Simulation summary

* O-vacancy defect near the interface of an amorphous Hf0.5Zr0.5O2 film on amorphous SiO2, 2.7 Å into the amorphous Hf0.5Zr0.5O2 from interface 1, at a site bonded to 2 Hf + 1 Zr: HSE06 (remark: one site in one model; the glass itself may hold the carrier; includes a wider rearrangement of the stack; not converged with the cell's size; a lower structure may be missing; this method missed its lab check) transition level above valence band of amorphous Hf0.5Zr0.5O2 (+2/0) 4.53 eV, transition level below conduction band of amorphous Hf0.5Zr0.5O2 (+2/0) 0.78 eV, transition level above valence band of amorphous SiO2 (+2/0) 5.26 eV, transition level below conduction band of amorphous SiO2 (+2/0) 2.21 eV